According to r2SCAN+rVV10, the reaction CoCp(CO)2 → Co(C5H5)(CO)* + CO* (dissociative adsorption) on clean (100) surface of TiN (surface cell area 1.16 nm²) has a TS bond length of the Co–C bond that is cleaved of 2.75 Å and a lower bound on the magnitude of the imaginary frequency at the transition state of 75 1/cm.